DFT results

OsAl in Pm3̄m, substitutional Li on the Os site, chemical-potential range limited by precipitation of the pure elements or by vacancies forming spontaneously, without other compounds as competing phases by PBEsol on r²SCAN geometries (remark: not checked against measurements) → solution energy of Li under Os-rich conditions, relative to bulk Li 0.34 eV, solution energy of Li under Al-rich conditions, relative to bulk Li -0.36 eV
In-Zn-O in the amorphous phase (In:Zn at. ratio 1:3), O atom (bonded to 2 In and 2 Zn; 2.71 Å from the defect) at an O vacancy holding two H (charge +2; as one H on metal and a hydroxyl; the missing O was bonded to 3 In and 1 Zn; nearest metals Zn at 1.7 Å, In at 2.0 Å, In at 2.6 Å, In at 3.0 Å and In at 3.6 Å) by HSE06 on r²SCAN geometries (remark: such values missed their lab check; a learned potential made the glass) → nuclear quadrupole coupling constant C_Q of ¹⁷O -3.27 MHz